crystal, symmetry, case, method, remark, result
cubic CuRu3(111) surface, "Pm-3m, no. 221", film thickness 4.3 Å, r²SCAN, -, density of states within about 0.2 eV of the Fermi energy 0.813 states/eV per atom; spin polarisation in the vicinity of the Fermi level 16.25 %; maximum atom-resolved spin moment 0.501 μ_B
AlB2-type yttrium diboride, -, -, r²SCAN, -, density of states within about 0.2 eV of the Fermi energy 0.277 states/eV per atom; average electron speed at the Fermi level 6.633 10⁵ m/s
tetragonal AuSbS2, "P4mm, no. 99", "2D sheet, 1L", PBE+D3(BJ), -, density of states within about 0.2 eV of the Fermi energy 0.220 states/eV per atom
tetragonal SrAg2Si2(100) surface, "I4/mmm, no. 139", film thickness 4.4 Å, vdW-DF-C09, doubtful, density of states within about 0.2 eV of the Fermi energy 0.713 states/eV per atom
IrV, -, "(110) thin film, ~8 Å thick", GGA-PBE, -, density of states within about 0.2 eV of the Fermi energy 1.311 states/eV per atom
rhombohedral ZnSnBi2(11-20) surface, "R3m, no. 160", film thickness 6.9 Å, GGA-PBEsol, -, density of states within about 0.2 eV of the Fermi energy 0.583 states/eV per atom
C11b tungsten disilicide(001) surface, -, film thickness 3.9 Å, GGA-PBEsol, -, density of states within about 0.2 eV of the Fermi energy 1.100 states/eV per atom
hexagonal Mn3Sn(0001) surface, "P6_3/mmc, no. 194", film thickness 6.4 Å, GGA-PBEsol, -, density of states within about 0.2 eV of the Fermi energy 1.312 states/eV per atom; spin polarisation in the vicinity of the Fermi level -4.45 %; maximum atom-resolved spin moment 2.353 μ_B
HfVS4, P2/m, "sheet, 1 layer", LDA, -, density of states within about 0.2 eV of the Fermi energy 0.551 states/eV per atom; spin polarisation in the vicinity of the Fermi level 68.42 %; maximum atom-resolved spin moment 0.895 μ_B
tetragonal Mn2CoNi(110) surface, "P4/mmm, no. 123", film thickness 4.0 Å, GGA-PBEsol, -, density of states within about 0.2 eV of the Fermi energy 1.238 states/eV per atom; maximum atom-resolved spin moment 3.187 μ_B
tetragonal Ti2ZrCN2(110) surface, "I4mm, no. 107", film thickness 8.7 Å, vdW-DF-cx, -, density of states within about 0.2 eV of the Fermi energy 0.276 states/eV per atom
CuPt, P4/mmm, -, LDA, doubtful, density of states within about 0.2 eV of the Fermi energy 0.925 states/eV per atom
ruthenium, -, "(0001) thin film, about 9 Å thick, with rhodium in place of the outermost ruthenium", r²SCAN, -, density of states within about 0.2 eV of the Fermi energy 1.198 states/eV per atom
rhombohedral GaAlNAs, "R3m, no. 160", -, GGA-PBE, -, density of states within about 0.2 eV of the Fermi energy 0.148 states/eV per atom; average electron speed at the Fermi level 4.146 10⁵ m/s
FeCoTe2, Imm2, -, GGA-PBEsol, -, density of states within about 0.2 eV of the Fermi energy 0.894 states/eV per atom; spin polarisation in the vicinity of the Fermi level -8.07 %; maximum atom-resolved spin moment 1.615 μ_B
CoPtSi4, R-3m, "(11-20) surface, 5.8 Å film", GGA-PBE, -, density of states within about 0.2 eV of the Fermi energy 0.480 states/eV per atom
Cu3Au-type Au3Li(111) surface, -, film thickness 11.5 Å, LDA, doubtful, density of states within about 0.2 eV of the Fermi energy 0.396 states/eV per atom
hexagonal NbSSe, "P6_3mc, no. 186", "2D sheet, 2-layer slab", rev-vdW-DF2, -, density of states within about 0.2 eV of the Fermi energy 0.918 states/eV per atom
tetragonal NiCu5(110) surface, "P4/mmm, no. 123", film thickness 5.3 Å, GGA-PBEsol, doubtful, density of states within about 0.2 eV of the Fermi energy 0.575 states/eV per atom
hexagonal rhodium monoboride(10-10) surface, -, film thickness 8.7 Å, GGA-PBEsol, -, density of states within about 0.2 eV of the Fermi energy 0.222 states/eV per atom
monoclinic Sn2GeSi(010) surface, "Cm, no. 8", film thickness 8.2 Å, r2SCAN+rVV10, doubtful, density of states within about 0.2 eV of the Fermi energy 0.463 states/eV per atom
monoclinic Mg4Ni3(110) surface, "C2/m, no. 12", film thickness 11.4 Å, AM05, -, density of states within about 0.2 eV of the Fermi energy 0.676 states/eV per atom
Mo2SiGe, -, "(100) film, about 10 Å thick, with W for the outermost Mo", GGA-PBE, -, density of states within about 0.2 eV of the Fermi energy 0.732 states/eV per atom
rhombohedral NbVCO(11-20) surface, "R3m, no. 160", film thickness 9.1 Å, r2SCAN+rVV10, -, density of states within about 0.2 eV of the Fermi energy 0.580 states/eV per atom
monoclinic TiSnS3Se, "Pm, no. 6", -, LDA, -, density of states within about 0.2 eV of the Fermi energy 0.257 states/eV per atom
hcp Zn, P63/mmc, "(0001) surface, 12.3 Å film", WC, -, density of states within about 0.2 eV of the Fermi energy 0.168 states/eV per atom
cubic Li2ZnGe(110) surface, "F-43m, no. 216", film thickness 6.5 Å, GGA-PBEsol, -, density of states within about 0.2 eV of the Fermi energy 0.346 states/eV per atom
rhombohedral Sn2Si3C2Ge3, "R3m, no. 160", -, r²SCAN, -, density of states within about 0.2 eV of the Fermi energy 0.157 states/eV per atom
beta-gold monoselenide(010) surface, -, film thickness 3.7 Å, GGA-PBEsol, -, density of states within about 0.2 eV of the Fermi energy 0.215 states/eV per atom
orthorhombic LaPt2GeSi(010) surface, "Pmm2, no. 25", film thickness 10.8 Å, GGA-PBE, -, density of states within about 0.2 eV of the Fermi energy 0.451 states/eV per atom
tetragonal Zr2Ni2In, "P4/mbm, no. 127", -, GGA-PBE, -, density of states within about 0.2 eV of the Fermi energy 0.664 states/eV per atom
monoclinic Zr3Ti2N5(100) surface, "C2/m, no. 12", film thickness 7.1 Å, GGA-PBE, -, density of states within about 0.2 eV of the Fermi energy 0.491 states/eV per atom